DFT results

With DFT (r2SCAN), we obtain for rhombohedral thallium hexafluorogermanate (Tl2GeF6) (space group R3) a calculated density of 5.64 g/cc, a ΔE vs. competing phases of 50 meV/atom and a cohesive energy of 3.89 eV per atom.
With r2SCAN+D4, we obtain for copper(I) bromide-IV a calculated density of 5.51 g/cc and a ΔE vs. competing phases of 55 meV/atom. In experiments on CuBr (sphalerite, F-43m), the density is 5.06 g/cm³.
With DFT (PBE), we obtain for Sc2Zr3Bi3 (space group P63/mcm) a calculated density of 8.60 g/cc, a ΔE vs. competing phases of 77 meV/atom, a cohesive energy of 4.69 eV per atom and a DOS at EF of 1.13 per eV per atom.
Calculations on Ta4AlC5 (space group I4/m) with DFT (PBE) yield a calculated density of 12.32 g/cc, a ΔE vs. competing phases of 59 meV/atom, a cohesive energy of 7.96 eV per atom and a DOS at EF of 0.22 per eV per atom.
Calculations on hexagonal KCaP (space group P63/mmc) with r2SCAN+rVV10 yield a calculated density of 2.46 g/cc and a cohesive energy of 3.11 eV per atom.
Calculations on monoclinic Lu3Sc3Ru2 (space group C2) with DFT (r2SCAN) yield a calculated density of 8.03 g/cc, a ΔE vs. competing phases of 36 meV/atom, a cohesive energy of 5.05 eV per atom and a DOS at EF of 0.76 per eV per atom.
Calculations on trigonal Li2CuBr2Cl (space group P3m1) with r2SCAN+rVV10 yield a calculated density of 3.40 g/cc and a cohesive energy of 3.31 eV per atom.
Calculations on tetragonal LiBiTe2 (space group P4mm) with r2SCAN+D4 yield a calculated density of 6.34 g/cc.
With DFT (r2SCAN), we obtain for triclinic RbWB3O8 (space group P1) a calculated density of 3.64 g/cc and a cohesive energy of 6.31 eV per atom.
Calculations on SrMg7P (space group I4mm) with DFT (PBEsol) yield a calculated density of 2.29 g/cc and a DOS at EF of 0.38 per eV per atom.
With r2SCAN+rVV10, we obtain for Ti3Te4 (space group P63/m) a calculated density of 5.85 g/cc, a ΔE vs. competing phases of 12 meV/atom, a cohesive energy of 4.40 eV per atom and a DOS at EF of 0.43 per eV per atom.
With DFT (r2SCAN), we obtain for monoclinic Cr2TiSe4 (space group C2/m) a calculated density of 5.46 g/cc, a ΔE vs. competing phases of -3 meV/atom, a cohesive energy of 4.12 eV per atom and a DOS at EF of 0.11 per eV per atom.